Simulation summary

We ran r2SCAN ΔSCF on r2SCAN+rVV10 geometries on a surface Hf atom (bonded to 6 O, and to F of the adsorbate; 1.1 Å below the adsorbate-free surface's top heavy atom; one of 3 alike) beside reacted TaF5 (split into F4Ta (on Hf and O) and F (on Hf)) on bare m-HfO2(-111) surface (surface coverage 0.76 nm⁻²) (remark: its lab check passed, but had no case like this; its calibration, in a metal, may not carry over; other products may be lower; less sure for a transition metal in a compound) and found that its EB(Hf 4f7/2) (adsorbate-free surface E_vac = 0, calibrated to one experimental line) is 21.64 eV.